DFT results

## single Pd adatom on a free-standing pristine GaS monolayer
RPBE on r2SCAN+rVV10 geometries results
remark: not checked against measurements
through-sheet diffusion barrier from the deepest site: 1.58 eV

## amorphous SiO2 with 4.1 OH per 100 Å² of surface, reaction O-H* + SiH3Cl → O-SiH2Cl* + H2, cell footprint 1.45 nm², gas pressure set to 10 Pa
transition-state theory on rev-vdW-DF2//r2SCAN+rVV10 results
remark: this method missed its lab check on sticking probabilities; one patch of a glass that a learned potential made; the slab has a lower form; with estimated vibrations
common logarithm of the forward reaction rate coefficient (per second, from the adsorbed state) at 250 °C: 0.4

## GaN (gallium nitride), Sb_{Ga} defect, defect charge +2, concentration 1e20 cm⁻³, carrier-phonon scattering not included
PBEsol (partly with r2SCAN force constants) + T-matrix and Boltzmann transport results
remark: the same calculation in r2SCAN missed its lab check on dopants that give free carriers
mean phonon-defect scattering rate at 1 THz (mass perturbation only): 0.029 ns⁻¹
mean phonon-defect scattering rate at 1.5 THz (mass perturbation only): 0.17 ns⁻¹
mean phonon-defect scattering rate at 2 THz (mass perturbation only): 0.64 ns⁻¹
mean phonon-defect scattering rate at 3 THz (mass perturbation only): 6.7 ns⁻¹
mean phonon-defect scattering rate at 4 THz (mass perturbation only): 45 ns⁻¹
mean phonon-defect scattering rate at 6 THz (mass perturbation only): 20 ns⁻¹

## reaction Rh(acac)3(g) + 57/4 O2(g) → Rh(s) + 9 CO2(g) + 6 CO(g) + 21/2 H2O(g), acac: acetylacetonate
optB88-vdW//rev-vdW-DF2 results
remark: this method missed its lab check, putting depositions too far uphill
ZPE-uncorrected reaction energy (electronic energies only): -51.47 eV
Gibbs free energy change at 200 °C for gaseous reactants and products each at 1 bar: -58.99 eV
Gibbs free energy change at 300 °C for gaseous reactants and products each at 1 bar: -60.51 eV
Gibbs free energy change at 400 °C for gaseous reactants and products each at 1 bar: -62.01 eV

## h-boron nitride, Cl_{i} defect
DD-RSH-CAM results
remark: a lower state may be missing; this method missed its lab check on levels
ZPL (e⁻ capture at q = 0): 4.22 eV
dFC (electron capture, initial charge state 0): 1.21 eV
mean phonon energy Eph for capture of an electron by the 0 charge state: 95 meV
lower-bound Huang-Rhys factor for capture of an electron by the defect with charge 0: 12.7
classical energy barrier to non-radiative electron capture by the defect in charge state 0: 1.86 eV
photoluminescence peak energy for radiative recombination of a conduction-band electron with the defect in charge state 0: 3.01 eV

## gas-phase ion-pair formation e⁻ + Hf(NH2)(NMe2) → Hf(NH2)⁺ + NMe2⁻ + e⁻
r2SCAN-D4//ωB97X-D3(BJ) results
remark: not checked against measurements
thermodynamic energy threshold E_thr at 0 K: 9.48 eV

## gaseous Hf(OMe)4(OH2)
PBE0-D3(BJ) results
d_min(Hf-O), central atom to ligand: 1.914 Å
longest Hf–O distance from central atom to ligand: 2.408 Å
IAO net atomic charge on the central hafnium atom: 1.59 e
central-atom Hf charge from Bader charge analysis: 2.70 e

## AlN(0001), with NH2 on three in four of the top Al atoms and NH3 on the rest, reaction MoO2Br2 → MoO2Br2* (in which the surface's N-H bond parts), 1.00 nm² cell, gas at 10 Pa
transition-state theory on rev-vdW-DF2//r2SCAN+rVV10 results
remark: this method missed its lab check on sticking probabilities; includes a surface proton's move; the polar slab has an unscreened field; the product can fall back, so it assumes a further step that takes 1 s; with estimated vibrations
lg(r_net / s⁻¹) per site, competing pathways excluded, T = 150 °C: -8.1
lg(r_net / s⁻¹) per site, competing pathways excluded, T = 250 °C: -9.3
lg(r_net / s⁻¹) per site, competing pathways excluded, T = 350 °C: -10.1
lg(r_net / s⁻¹) per site, competing pathways excluded, T = 450 °C: -10.7

## polar Pca2₁ phase of HfO2 with 6.25 cat.% In and compensating vacancies on 1.56% of O sites, (111) film, -2% biaxial strain, Hf30In2O63 SQS cell, single domain, axis 1 = long axis, axis 3 ∥ P (fluorite reference)
DFT (LDA) results
remark: not checked against measurements
clamped-film piezoelectric coefficient d33,f along the film normal: -2.23 pm/V

## isolated H⁰–O⁰ atom pair, putative electronic ground state
scalar-relativistic r2SCAN results
highest occupied molecular orbital energy at a separation of 0.05 Å: -10.75 eV
highest occupied molecular orbital energy at a separation of 0.07 Å: -10.63 eV
highest occupied molecular orbital energy at a separation of 0.1 Å: -10.35 eV
highest occupied molecular orbital energy at a separation of 0.125 Å: -10.08 eV
highest occupied molecular orbital energy at a separation of 0.15 Å: -9.83 eV
highest occupied molecular orbital energy at a separation of 0.2 Å: -9.42 eV

## amorphous In-Ga-O with In:Ga = 1:1, Ga atom (bonded to 5 O; 3.44 Å from the defect) at interstitial H (charge -1; as H on metal; nearest metals In at 1.8 Å, Ga at 2.1 Å, In at 2.3 Å, Ga at 3.3 Å and In at 3.4 Å)
DFT (r2SCAN) results
remark: such values missed their lab check; a learned potential made the glass; usually not the lowest form at this charge
C_Q(⁷¹Ga): -8.4 MHz
EFG tensor asymmetry: 0.52

## amorphous In-Ga oxide (In:Ga = 1:5), O atom (bonded to 1 In and 2 Ga; 2.72 Å from the defect) at an O vacancy (charge 0; the missing O was bonded to 1 In and 3 Ga; nearest metals Ga at 1.3 Å, In at 2.2 Å, Ga at 2.4 Å, Ga at 3.0 Å and In at 3.5 Å)
DFT (r2SCAN) results
remark: not checked against measurements; a learned potential made the glass; with the core hole its sign may differ
O 1s binding energy shift without final-state effects, relative to the O average in the defect-free film: 0.01 eV
initial-state oxygen 1s core-electron binding energy minus that of the same atom without the defect: -0.22 eV

## gas-phase fragmentation of GaCl2(NSi2H6) into separated NSi2H6⁺ (isomerized) and GaCl2⁻ ions by inelastic electron scattering
B2GP-PLYP-D3(BJ)//ωB97X-D3(BJ) results
remark: not checked against measurements
thermodynamic energy threshold E_thr at 0 K: 6.73 eV

## intermediate complex in the gas-phase protolytic reaction between SiH3N(CH3)2 and HI forming SiH3I and HN(CH3)2, spin multiplicity 1, reacting bonds limited to the existing Si-N and the new H-N
r2SCAN-D4//ωB97X-D3(BJ) results
remark: not checked against measurements
H − H(separated reactants) at 298 K: -41.8 kJ mol⁻¹

## the gas-phase dissociation W(CO)5(NCMe)⁺ → W(CO)5 + MeCN⁺, NCMe: acetonitrile
ωB97M-V//ωB97X-D3(BJ) results
remark: not checked against measurements; far from the other functionals
0 K dissociation energy: 6.38 eV

## carbon-doped InAs (F-43m) with a dopant concentration of 6.6×10²⁰ atoms/cm³ (3.7% of the arsenic replaced), periodic doping, neutral charge state, lattice vectors held at pristine r2SCAN+rVV10 values, SOC off
HSE06 on r2SCAN geometries results
remark: this method missed its lab check
calculated change in Eg on adding as many holes to the undoped host in jellium: -0.012 eV
blue shift of the absorption edge of the undoped host at the same hole concentration in jellium: 0.408 eV
hole optical effective mass (undoped host, same hole concentration, jellium background): 0.455 mₑ
unscreened plasmon energy of the undoped host at matched hole density in a homogeneous neutralizing background: 1.41 eV

## one Sb atom on substrate-free monolayer 1H-WSe2 with one vacant W site, binding site reached from above the sheet
r2SCAN+rVV10 results
Bader charge on the Sb atom: 0.85 e
Hirshfeld moment on Sb: 0.07 Bohr magnetons
net spin moment: 3 Bohr magnetons
nearest-neighbour Sb–Se distance: 2.54 Å

## CH2CHOH adsorbed on Cu(111)
detailed balance with unit sticking on optB88-vdW//rev-vdW-DF2 results
remark: the same calculation in rev-vdW-DF2 missed its lab check on binding energies
log10 of the desorption rate constant in s⁻¹ at 200 °C: 11.1
log10 of the desorption rate constant in s⁻¹ at 300 °C: 11.9
log10 of the desorption rate constant in s⁻¹ at 400 °C: 12.4

## Ti(OH)3-OTi(OH)3 + 2 HF reaction (aqueous, Ti-O cleavage, TiO2 cluster model), extra explicit H2O: 3, etchant: 1 mol/L, preassociated, pathway: metal binds incoming ligand first
PBE0-D3(BJ)/SMD//B3LYP-D4 results
remark: this method missed its lab check; includes the metal's uptake of water; the metal may hold too few waters; forms with a further bridge, which can be much lower, were left out
ΔG(separated reactants → reactant complex) at 25 °C: 0.0 kJ mol⁻¹
free energy of the Ti–F bond-forming transition state TS1 relative to the isolated reactants at 25 °C: 23.5 kJ mol⁻¹
free energy of intermediate 1 (bond not yet cleaved, new ligand other than water bound to the metal) at 25 °C with respect to the separated reactants: 17.5 kJ mol⁻¹
ΔG(TS2, 2 H transfers) vs. separated reactants at 25 °C: 18.2 kJ mol⁻¹
second-intermediate free energy referenced to the free reactants (bond not yet broken, entering group other than water bonded to the metal, 25 °C): -25.2 kJ mol⁻¹
Gibbs free energy of the third transition state (Ti–F bond formation with 2 H transfers) relative to the separated reactants at 25 °C: -5.4 kJ mol⁻¹

## antipolar orthorhombic (Pbca) Hf0.5Zr0.5O2 with Ti on 6.25% of the cation sites, stress-free, one quasi-random Hf15Zr15Ti2O64 cell
r2SCAN+rVV10 results
V per cation: 32.92 Å3

## monoclinic gallium(III) oxide, Al_{Ga} defect, Wyckoff letter i, multiplicity 4, first shell of 4 O, mean neighbour distance 1.85 Å, atoms exchanged with the pure elements
r2SCAN with HSE06 band edges results
remark: not checked against measurements
formation energy (EF = Eg/2): -2.90 eV
ground-state defect charge for EF − EV = Eg/2: 0.00 e

## interstitial H near the interface of amorphous HfO2 on amorphous InGaZnO4, 0.3 Å into the amorphous HfO2 from interface 1, bonded to 1 O at charge +1, bonded to 1 In + 1 Zn at charge -1
HISS results
remark: one site in one model; shallow levels aren't counted
charge state stable throughout the band gap of amorphous InGaZnO4: 1 e

## the gas-phase reaction SiCl2(CH3)2 → SiCl(CH2)(CH3) + HCl
transition-state theory on ωB97M(2)//PBE0-D3(BJ) with Lindemann falloff results
remark: the same calculation in ωB97M-V missed its lab check on main-group rates; the saddle lies below the separated products
log10 of the rate constant in s⁻¹ at 300 °C in 100 Pa of N2: -16.2

## a-In–Ga–Zn–O with cation ratio In:Ga:Zn = 3:1:2, O atom (bonded to 4 In; 3.68 Å from the defect) at an O vacancy holding one H (charge +1; as H on metal; the missing O was bonded to 3 In; nearest metals In at 2.0 Å, In at 2.0 Å, In at 2.2 Å, Ga at 3.5 Å and Zn at 3.7 Å)
DFT (r2SCAN) results
remark: such values missed their lab check; a learned potential made the glass
¹⁷O QCC (C_Q): -2.75 MHz
EFG tensor asymmetry: 0.82

## Si(100)-(2×1), with one NH2 and one H on each dimer, and every NH2 on the same side of the row, O atom (in ClMoO2; bonded to Mo; one of 2 alike) of the adsorbed product of the step N-H* + MoO2Cl2 → N-MoO2Cl* + HCl, coverage 0.85 per nm²
r2SCAN ΔSCF on r2SCAN+rVV10 geometries results
remark: not checked against measurements; the product may have lower forms
O 1s XPS shift due to initial-state effects, relative to Mo-bound O in MoO2Cl2 vapor: -1.42 eV

## monoclinic HfO2 in P21/c, interstitial Mo, net spin 0 μB at charge 0 and 1 μB at charge -1, in a metastable form at charge 0
hybrid DFT (HSE06) results
generalised configuration coordinate offset ΔQ between the 0 and -1 charge states: 5.73 amu^½ Å
maximum ionic displacement between the 0 and -1 charge states: 0.43 Å

## CH4 adsorbate on an unpassivated Si0.5Ge0.5(100) substrate, p(2×2) buckled-dimer reconstruction, undissociated, 0.82 molecules/nm²
RPBE-D3//r2SCAN+rVV10 results
remark: the same calculation in r2SCAN+rVV10 missed its lab check; one random arrangement of the alloy
E_slab+ads − E_slab − E_ads,free: -0.17 eV

## the gas-phase reaction SnF4 + H2O → SnF3(OH) + HF
ωB97M-V//PBE0-D3(BJ) results
remark: not checked against measurements
ΔH_298K for the reaction: 16.7 kJ mol⁻¹
free energy change ΔG for the reaction at 298 K, 1 bar: 11 kJ mol⁻¹
free energy change ΔG for the reaction at 500 K, 1 bar: 7 kJ mol⁻¹
free energy change ΔG for the reaction at 700 K, 1 bar: 3 kJ mol⁻¹

## reaction Ru(cymene)(chd)(g) + 2 CH3CH(CH3)OH(g) → Ru(s) + C6H6(g) + 2 CH3C(CH3)O(g) + 5 C2H4(g), chd: 1,3-cyclohexadiene, cymene: p-cymene
ωB97M-V with measured sublimation enthalpies results
remark: this method missed its lab check
reaction enthalpy at 298 K: 2.98 eV

## gas-phase reaction Al(CH3CH(CH2)CH3)Br2 → AlBr2 + CH3CH(CH2)CH3
ωB97M-V//PBE0-D3(BJ) in PySCF results
remark: not checked against measurements
ΔH_298K of reaction: 337.5 kJ mol⁻¹

## SnBr3⁺ + Cl + 2e⁻ channel in electron ionization of gaseous SnClBr3
ωB97M-V//ωB97X-D3(BJ) results
remark: not checked against measurements
thermodynamic energy threshold E_thr at 0 K: 11.75 eV

## reduced-density amorphous InGaZnO4 (ρ = 4.75 g cm⁻³), Zn atom (neighbours O at 1.92 and 1.94 Å; H at 1.53 Å; nearest metal Zn at 2.87 Å; 1.53 Å from the defect) at an O vacancy holding one H (charge -1; as H on metal; the missing O was bonded to 2 In and 1 Zn; nearest metals In at 1.4 Å, In at 2.4 Å, Zn at 2.6 Å, Ga at 3.1 Å and In at 3.7 Å)
r2SCAN ΔSCF results
remark: not checked against measurements; a learned potential made the glass; metals trap two of the electrons, and in HSE06 such forms are almost never as stable as charge +1; without the cell's charged background, about 0.2 eV higher per unit of positive charge
core-electron binding energy shift ΔCEBE of Zn 2p from the Zn mean in the defect-free film: -0.75 eV